DFT results

polar orthorhombic (Pca21) ZrO₂ with Ba on 6.25% of the cation sites and compensating vacancies on 3.12% of the O sites, (001) film at 0% biaxial strain, one quasi-random Zr30Ba2O62 cell | r²SCAN+rVV10 | mean Born effective charge of Ba 2.85 e | mean Born effective charge of Zr 5.33 e | mean Born effective charge of O -2.67 e
monoclinic (P21/c) HfO2 with Ba on 3.12% of the cation sites and compensating vacancies on 1.56% of the O sites, clamped to the polar phase's (001) plane at +2% biaxial strain, in its own lowest orientation, one quasi-random Hf31BaO63 cell | r²SCAN+rVV10 | mean Born effective charge of Ba 2.90 e | mean Born effective charge of Hf 5.12 e | mean Born effective charge of O -2.57 e
P42/nmc-phase Hf₀.₅Zr₀.₅O₂ whose cation sites are 3.12% Ba and whose O sites are 1.56% vacant, the vacancies compensating the dopant, clamped to the polar phase's (111) plane at 0% biaxial strain, in its own lowest orientation, one quasi-random Zr16Hf15BaO63 cell | r²SCAN+rVV10 (remark: the tetragonal cell is distorted, and is tetragonal only on average) | mean Born effective charge of Ba 2.80 e | mean Born effective charge of Hf 5.26 e | mean Born effective charge of Zr 5.39 e | mean Born effective charge of O -2.67 e